{"formula": "ZrAgIn2", "sg": "P4/mmm, No. 123", "case": "Ta substituting for Zr, 1/8 substitution", "xc": "DFT-r2SCAN", "lattice constant a [Å]": 4.423, "lattice constant c [Å]": 4.210, "mean distance from the doped site to its 12 nearest neighbours [Å]": 3.045, "change in volume per atom [%]": -0.994}
{"formula": "hexagonal Sb2Te", "sg": "P-3m1", "case": "Ga substituting for Sb (site 2 of 3), 1 in 24", "xc": "r²SCAN+D3(BJ)", "lattice constant a [Å]": 4.274, "lattice constant c [Å]": 17.70, "mean distance from the doped site to its 6 nearest neighbours [Å]": 2.997, "change in volume per atom [%]": -1.621}
{"formula": "LaNiO3", "sg": "Imma, No. 74", "case": "Zn substituting for Ni, 1/8 substitution", "xc": "DFT-r2SCAN", "lattice constant a [Å]": 5.398, "lattice constant b [Å]": 7.644, "lattice constant c [Å]": 5.494, "mean distance from the doped site to its 6 nearest neighbours [Å]": 2.019, "change in volume per atom [%]": 0.626}
{"formula": "In2AlSb3", "sg": "Cm, No. 8", "case": "Sn substituting for In, 1/10 substitution", "xc": "DFT-r2SCAN", "lattice constant a [Å]": 7.887, "lattice constant b [Å]": 13.69, "lattice constant c [Å]": 4.549, "mean distance from the doped site to its 4 nearest neighbours [Å]": 2.894, "change in volume per atom [%]": 1.090}